Calculated properties

tetragonal Cd2Mg3O5 (space group P4/nmm, No. 129) / r²SCAN / volume: 11.0 Å³/atom
tetragonal Al2Zn2HgNb2Si2 (space group I4/mmm, No. 139) / r²SCAN / volume: 16.3 Å³/atom
monoclinic TiHfLa3LiO9 (space group P21/c, No. 14) / r²SCAN / volume: 12.9 Å³/atom
Mg3NiU2Ru3SbO20 (space group Cmm2) / r²SCAN / volume: 11.3 Å³/atom
monoclinic Rb12GaGe4VS18 (space group Cm, No. 8) / r²SCAN+rVV10 / volume: 30.0 Å³/atom
trigonal Ti2HfS6 (space group P-31m, No. 162) / rev-vdW-DF2 / volume: 20.0 Å³/atom
orthorhombic Zn2OsRuMn4C (space group Pmmm, No. 47) / r²SCAN / volume: 12.8 Å³/atom
monoclinic CrPt2O7 (space group Pm, No. 6) / r²SCAN+rVV10 / volume: 10.8 Å³/atom
trigonal Co2Mn3Ge5 (space group P3m1, No. 156) / r²SCAN / volume: 16.1 Å³/atom
MgCrSb (space group P4/nmm) / r²SCAN+rVV10 / volume: 20.9 Å³/atom
monoclinic TiZrZn2Te6 (space group Pm, No. 6), no spin / r²SCAN+rVV10 / volume: 28.6 Å³/atom
tetragonal AlRu4Si3 (space group I4/mmm, No. 139) / r²SCAN / volume: 12.5 Å³/atom
monoclinic ZrOSe2 (space group P21/m, No. 11), no spin / r²SCAN+rVV10 / volume: 20.4 Å³/atom
Cu2ZnNiO5 (space group Pna21) / r²SCAN+U / volume: 10.0 Å³/atom
monoclinic WIn2O3 (space group P21/c, No. 14) / r²SCAN / volume: 17.2 Å³/atom
monoclinic RhSiSb (space group C2/m, No. 12) / r²SCAN+rVV10 / volume: 19.3 Å³/atom